Calculated properties

We ran SevenNet-0 (machine-learned potential) on LiCuF₂ (P4/mmm, No. 123) (remark: doubtful: it relaxed to a cell whose proportions differ from the given one's by over 8%) and found that its lowest zone-center optical phonon frequency (negative if imaginary) is 83.42 cm-1.

When anti-K2NiF4-type Sr₄Sb₂O (on the lattice of Sr4Bi2O) is calculated with DFT (r2SCAN), the lowest zone-center optical phonon frequency (negative if imaginary) is -53.62 cm-1.

When ZnCoF₄ (Cmmm, No. 65) is calculated with DFT-PBEsol, the lowest zone-center optical phonon frequency (negative if imaginary) is 66.54 cm-1.

When tetragonal BaCu₂S₂ (+1% uniaxial strain along [100]) is calculated with PET-MAD-S 1.6 (machine-learned potential), the lowest zone-center optical phonon frequency (negative if imaginary) is 72.15 cm-1.

We ran GFN1-xTB (tight binding) on 4H-Ge (P6₃/mmc, No. 194) (+2.4% biaxial strain in the (0001) plane, other dimensions held) and found that its lowest zone-center optical phonon frequency (negative if imaginary) is 42.72 cm-1.

We ran PET-OMAD-S (machine-learned potential) on cubic SrTiO₃ (Pm-3m, No. 221) (+2% uniaxial strain along [001]) and found that its lowest zone-center optical phonon frequency (negative if imaginary) is -172.3 cm-1.

When YTi₃N₄ (Pm-3m, No. 221) is calculated with DFT-PBE, the lowest zone-center optical phonon frequency (negative if imaginary) is 158.5 cm-1.

We ran DFT-PBEsol on AlBN₂ (Pmc2₁, No. 26) (+2% uniaxial strain along [100]) and found that its lowest zone-center optical phonon frequency (negative if imaginary) is 252.2 cm-1, its orientationally averaged electronic relative permittivity ε_r,∞ is 4.841 and its long-wavelength index of refraction (isotropic average) is 2.200.

When IrCuAl3 (P3m1) is calculated with PET-OMat-S (machine-learned potential), the lowest zone-center optical phonon frequency (negative if imaginary) is 130.1 cm-1.

We ran MACE-MPA-0 (machine-learned potential) on Be3InPBi2 (P-6m2) (remark: doubtful: it relaxed to a cell whose proportions differ from the given one's by over 8%) and found that its lowest zone-center optical phonon frequency (negative if imaginary) is -271.0 cm-1.

When a two-dimensional crystal of WMoSe₄ is calculated with DFT-PBEsol, the lowest zone-center optical phonon frequency (negative if imaginary) is 102.9 cm-1.

We ran SevenNet-l3i5 (machine-learned potential) on Sr2SeSO2 (R3m) and found that its lowest zone-center optical phonon frequency (negative if imaginary) is 63.29 cm-1.